Computed values

We ran LAK on r²SCAN geometries on an O atom (bonded to 1 Ga and 3 Zn; 3.31 Å from the defect) at an O vacancy holding one H (charge -1; as H on metal; the missing O was bonded to 2 Ga and 1 Zn; nearest metals Zn at 1.4 Å, Ga at 1.4 Å, Ga at 2.0 Å, Zn at 3.4 Å and Zn at 3.7 Å) in a-InGaZnO$_4$ model prepared by cooling at 3 K/ps (remark: such values missed their lab check; a learned potential made the glass; it may ionize in a larger cell; metals trap two of the electrons, and in HSE06 such forms are almost never as stable as charge +1) and found that its ¹⁷O QCC (C_Q) is -2.67 MHz.
When e + Ru(O$_2$CH)$_2$ → O$_2$CH + Ru(O$_2$CH)+ + 2e (dissociative ionization, gas phase) is calculated with PBE0-D3(BJ)//ωB97X-D3(BJ) (remark: not checked against measurements), the 0 K thermochemical threshold energy is 12.16 eV.
We ran LAK on r²SCAN geometries on an O atom (bonded to 2 Ga and 1 Zn; 3.54 Å from the defect) at an O vacancy (charge +2; the missing O was bonded to 2 In and 1 Ga; nearest metals Ga at 2.2 Å, In at 2.5 Å, In at 2.6 Å, Ga at 3.1 Å and In at 3.4 Å) in amorphous phase of In-Ga-Zn-O with 1:4:1 cation stoichiometry (remark: such values missed their lab check; a learned potential made the glass) and found that its ¹⁷O QCC (C_Q) is 4.73 MHz.
We ran r²SCAN+rVV10 on an Al atom (bonded to 3 Br, and to O of the surface) of intact adsorbed AlBr3 on α-cristobalite SiO$_2$(101) surface with 4.9 single silanol groups per nm² (coverage 0.61 per nm²) and found that its min. Al-Br bond distance is 2.25 Å, its maximum Al–Br bond length is 2.31 Å, its Al(adsorbate)-O(surface) bond distance is 1.87 Å and its Δz above the uppermost heavy atom of the adsorbate-free surface is 1.7 Å.
When AlCl3 adsorbed on hydroxylated α-Al2O3(0001), with 5.1 terminal OH and 5.1 bridging OH per nm² (coverage 0.73 per nm², intact) is calculated with ωB97M-V//r²SCAN+rVV10 (remark: not checked against measurements; counts from the monomer, though the vapour can be largely dimers; a bond of the surface opens), the E$_{ads}$ (negative for stable adsorption) is -2.63 eV.
When gaseous SiF3(OPh)⁻ (doublet, anion of: trifluoro(phenoxy)silane) is calculated with ωB97X-D3(BJ) (remark: the ion is at best metastable), the distance from the Si centre to the nearest ligand F atom is 1.632 Å, the longest Si–F distance from the central atom to a ligand is 1.681 Å, the R_Si–O is 1.794 Å, the min ∠F-Si-F is 95 degrees, the ∠(F–Si–F)_max is 105 degrees and the θ$_{min}$(F–Si–O) is 90 degrees.
When the gas-phase electron-impact dissociative ionization MoFCl$_2$ + e⁻ → F⁺ + MoCl$_2$ + 2e⁻ is calculated with PBE0-D3(BJ)//ωB97X-D3(BJ) (remark: not checked against measurements), the 0 K thermochemical threshold energy is 22.55 eV.
When H transfer from adsorbed HCOOH to adsorbed acac, giving Hacac* + HCOO*, on Rh(111) (Hacac: acetylacetone (enol), acac: acetylacetonate) is calculated with harmonic transition-state theory on r²SCAN+rVV10//rev-vdW-DF2 (remark: the same calculation in rev-vdW-DF2 missed its lab check on barriers; the slab's lower magnetic state isn't used), the log10 of the forward reaction rate per site in s⁻¹ at unit coverages and 200 °C is 12.7, the log10 of the forward reaction rate per site in s⁻¹ at unit coverages and 300 °C is 12.6, the log10 of the forward reaction rate per site in s⁻¹ at unit coverages and 400 °C is 12.5 and the log10 k$_b$ (s⁻¹ per site, unit coverages) at 300 °C is 8.5.
When one Sb atom filling a single Ni vacancy 0.5 Å beneath the Ni/Si-terminated (111) facet of NiSi (axes b < a < c) is calculated with BEEF-vdW on rescaled rev-vdW-DF2 geometries (remark: the same calculation in rev-vdW-DF2 missed its lab check on pure metals; a host atom moved far off its site; metastable, as the impurity lies lower away from the site), the ΔE for host + SbH$_3$(g) → host with Sb replacing one Ni + 3/2 H$_2$(g) + Ni(s, ferromagnetic) is -0.49 eV.
We ran LAK on r²SCAN geometries on an O atom (bonded to 3 Ga; 3.67 Å from the defect) at an O vacancy holding one H (charge -1; as H on metal; the missing O was bonded to 3 Ga; nearest metals Ga at 1.8 Å, Ga at 1.9 Å, Ga at 2.2 Å, Ga at 3.3 Å and Ga at 3.9 Å) in a-In-Ga-O (cation ratio In:Ga = 1:5) (remark: such values missed their lab check; a learned potential made the glass; metals trap two of the electrons, and in HSE06 such forms are almost never as stable as charge +1) and found that its ¹⁷O QCC (C_Q) is 4.62 MHz.
We ran PBEsol ΔSCF on r²SCAN+rVV10 geometries on an N atom (bonded to N and C, and to Ti of the surface) of intact adsorbed benzotriazole on pristine TiN (100) facet (coverage 0.86 per nm²) (remark: its lab check passed, but had no case like this) and found that its binding energy of the N 1s photoemission line (zero at the Fermi level, calibrated using one measured line) is 399.45 eV and its N 1s core-level shift with respect to the substrate line is 2.01 eV.
We ran r²SCAN ΔSCF on r²SCAN+rVV10 geometries on a C atom (in CF; bonded to F, and to Ru of the surface) of reacted CF3 (split into CF (on Ru) and 2 × F (on Al and Ru)) on pristine RuAl (110) facet (coverage 1.00 per nm²) (remark: not checked against measurements; other products may be lower) and found that its C 1s chemical shift from carbon bonded to 4 H in the free CH$_4$ molecule, vacuum-referenced by adding the adsorbate-free surface's work function is -0.18 eV, its initial-state component of the C 1s XPS chemical shift with respect to C coordinated by 4 H in gaseous CH$_4$, after addition of the adsorbate-free substrate's work function is 5.01 eV and its screening contribution to the C 1s binding energy shift with respect to C bound to 4 H in gaseous CH$_4$, with the work function of the adsorbate-free surface added is -5.19 eV.
When molybdenum thermal ALD on Mo(110), precursor Mo(C$_6$H$_6$)(CO)$_3$, second reactant CH$_3$CH$_2$I, third reactant H$_2$ (doses: 10 Pa for 2 s then 100 Pa for 10 s then 100 Pa for 10 s, with 5 s purges) is calculated with a mean-field microkinetic model on RPBE//rev-vdW-DF2 (worse than guessing on published processes) (remark: this model missed its lab check; the model has no sink for the precursor's carbon, so any that stays limits growth; unlimited, CVD-like growth from an endless supply of gas, with solid C favoured), the net Mo gain per ALD cycle at a substrate temperature of 100 °C is 0.51 atoms/nm².
We ran HSE06 on a Si atom (bonded to 3 Si at 2.27 to 2.32 Å; 0.0 Å from the defect's centre; 2.2 Å into the Si from the interface) at a Si dangling bond (backed by three Si, a centre of the Pb family) (charge 0; spin moment 1 μB; 2.2 Å into the Si from the interface) in a stack of SiO$_2$ film on the Si(110) substrate in model 2 (remark: one small model of the interface) and found that its ground-state Si partial charge from intrinsic atomic orbitals is -0.01 e.
When the O$_\text{i}$–C$_\text{N}$ complex in beta-Si$_3$N$_4$ (P6$_3$/m, hexagonal) (charge 0, Cs symmetry, atom: the defect's O, with 1 C, 4 Si and 6 N as neighbours) is calculated with r²SCAN, the ω$_E$ (stiffest axis, all other atoms clamped) is 758 cm⁻¹, the single-atom vibrational frequency along the axis of intermediate stiffness with all other atoms frozen is 311 cm⁻¹ and the lowest principal Einstein frequency of the atom with the rest of the lattice held fixed is 228 cm⁻¹.
When Ru migration by the vacancy mechanism in Ta2N (P-31m) (on Ta's site, paired with a vacancy of Ta) is calculated with RPBE on r²SCAN geometries (remark: the same calculation in r2SCAN missed its lab check), the extrinsic diffusion activation energy (fixed vacancy concentration) is 2.69 eV.